r²SCAN+D3(BJ) run on orthorhombic Li2ZnI4 (lithium zinc iodide) (Cmmm) finished: lowest zone-center optical phonon frequency (negative if imaginary) = 36.96 cm⁻¹, orientationally averaged electronic relative permittivity εr,∞ = 4.435, n∞ (orientational average) = 2.106
PBEsol+D3(BJ) run on tetragonal NaH2N (P-421m), -1.5% biaxial strain in the (001) plane finished: lowest zone-center optical phonon frequency (negative if imaginary) = 163.3 cm⁻¹
r²SCAN+D3(BJ) run on monoclinic barium bismuth oxide (BaBi2O4) (C2/m), +1.2% biaxial strain in the (100) plane finished: lowest zone-center optical phonon frequency (negative if imaginary) = 36.67 cm⁻¹
MACE-MPA-0 (machine-learned potential) run on tetragonal intermetallic TaRh (P4/mmm), on the lattice of VRh finished: lowest zone-center optical phonon frequency (negative if imaginary) = 147.0 cm⁻¹
MACE-MPA-0 (machine-learned potential) run on orthorhombic CsHO (Cmc21) finished: lowest zone-center optical phonon frequency (negative if imaginary) = 48.56 cm⁻¹
PET-OMAD-S (machine-learned potential) run on trigonal CdHg5Se3Te3 (P3m1) finished: lowest zone-center optical phonon frequency (negative if imaginary) = 13.94 cm⁻¹
DFT (r2SCAN) run on orthorhombic ordered BaYAs0.5P0.5 (Imma), on the lattice of Ba2Sc2AsP finished: lowest zone-center optical phonon frequency (negative if imaginary) = -74.77 cm⁻¹
DFT (r2SCAN) run on monoclinic strontium hafnium vanadium oxide (SrHfV2O8) (C2/m), +0.75% uniaxial strain along [001] finished: lowest zone-center optical phonon frequency (negative if imaginary) = 31.79 cm⁻¹, orientationally averaged electronic relative permittivity εr,∞ = 3.594, n∞ (orientational average) = 1.896
DFT (r2SCAN) run on trigonal ordered Hg0.375Mg0.625S0.625Se0.375 (P3m1) finished: lowest zone-center optical phonon frequency (negative if imaginary) = 14.69 cm⁻¹
hybrid DFT (HSE06) run on wurtzite MgTe (P63mc), +0.75% biaxial strain in the (0001) plane finished: lowest zone-center optical phonon frequency (negative if imaginary) = 41.98 cm⁻¹
SevenNet-0 (machine-learned potential) run on Cs4H3F (I4/mmm) finished: lowest zone-center optical phonon frequency (negative if imaginary) = -47.20 cm⁻¹
DFT (PBEsol) run on tetragonal zirconium indium silicide (Zr3In2Si) (P4/mmm) finished: lowest zone-center optical phonon frequency (negative if imaginary) = 63.45 cm⁻¹
rigid-ion Morse (force field) run on monoclinic CaGe2O5 finished: lowest zone-center optical phonon frequency (negative if imaginary) = 80.40 cm⁻¹
PET-OMAD-S (machine-learned potential) run on tetragonal strontium palladium telluride (SrPdTe) (I41md) finished: lowest zone-center optical phonon frequency (negative if imaginary) = 48.19 cm⁻¹
HSE06+D3(BJ) run on tetragonal niobium sulfide (Nb2S) (P4/nmm), +3% uniaxial strain along [110], other dimensions held finished: lowest zone-center optical phonon frequency (negative if imaginary) = -76.44 cm⁻¹
DFT (PBEsol) run on orthorhombic VNbSiGe (Pmm2) finished: lowest zone-center optical phonon frequency (negative if imaginary) = 157.7 cm⁻¹, EPC constant λ = 0.362, electron mean free path (EMFP) at 300 K = 6.253 nm
DFT (PBEsol) run on monoclinic lutetium zirconium oxide (Lu2ZrO5) (C2/c) finished: lowest zone-center optical phonon frequency (negative if imaginary) = 84.01 cm⁻¹, orientationally averaged electronic relative permittivity εr,∞ = 4.441, n∞ (orientational average) = 2.107
DFT-LDA run on cubic lutetium thallium carbide (Lu3TlC) (Pm-3m), on the lattice of La3TlC finished: lowest zone-center optical phonon frequency (negative if imaginary) = 28.38 cm⁻¹
SG4 run on cubic intermetallic MgTaIr2 (Fm-3m) finished: lowest zone-center optical phonon frequency (negative if imaginary) = 108.9 cm⁻¹
PET-OMAD-S+D3(BJ) (machine-learned potential) run on monoclinic ordered AgInTe0.5Se1.5 (C2) finished: lowest zone-center optical phonon frequency (negative if imaginary) = 16.17 cm⁻¹
hybrid DFT (HSE06) run on MoWSi4 (Cmmm) finished: lowest zone-center optical phonon frequency (negative if imaginary) = 192.5 cm⁻¹
DFT (PBEsol) run on monoclinic wolframite scandium niobate, -2% uniaxial strain along [001] finished: lowest zone-center optical phonon frequency (negative if imaginary) = 137.1 cm⁻¹, orientationally averaged electronic relative permittivity εr,∞ = 5.460, n∞ (orientational average) = 2.337
hybrid DFT (HSE06) run on Ba2TaO4 (I4/mmm), at 2 GPa finished: lowest zone-center optical phonon frequency (negative if imaginary) = 89.17 cm⁻¹
PET-OMat-S (machine-learned potential) run on tetragonal intermetallic Ca3MgCu2 (P4/mmm), +1% biaxial strain in the (100) plane finished: lowest zone-center optical phonon frequency (negative if imaginary) = 65.68 cm⁻¹
hybrid DFT (HSE06) run on orthorhombic intermetallic Y2Ni2Cu (Immm) finished: lowest zone-center optical phonon frequency (negative if imaginary) = 112.5 cm⁻¹
DFT (PBEsol) run on monoclinic intermetallic Pd4AuIn (C2/m), at 3 GPa finished: lowest zone-center optical phonon frequency (negative if imaginary) = 102.6 cm⁻¹
hybrid DFT (HSE06) run on tetragonal intermetallic Nb2Pt (I4/mcm), -1.6% biaxial strain in the (001) plane finished: lowest zone-center optical phonon frequency (negative if imaginary) = 99.84 cm⁻¹
rVV10 run on triclinic I8BrCl3 (P1), -0.75% biaxial strain in the (100) plane finished: lowest zone-center optical phonon frequency (negative if imaginary) = 16.91 cm⁻¹
DFT (PBEsol) run on YScCu2O2Te2 (P4mm) finished: lowest zone-center optical phonon frequency (negative if imaginary) = 54.57 cm⁻¹
DFT (PBEsol) run on cubic hafnium nitride (Hf4N) (Pm-3m) finished: lowest zone-center optical phonon frequency (negative if imaginary) = 120.5 cm⁻¹
PET-MAD-S 1.6 (machine-learned potential) run on orthorhombic intermetallic Ca2PdCuAl4 (Amm2) finished: lowest zone-center optical phonon frequency (negative if imaginary) = 109.1 cm⁻¹
DFT-LDA run on cubic intermetallic Ti2CoPb (F-43m) finished: lowest zone-center optical phonon frequency (negative if imaginary) = 153.9 cm⁻¹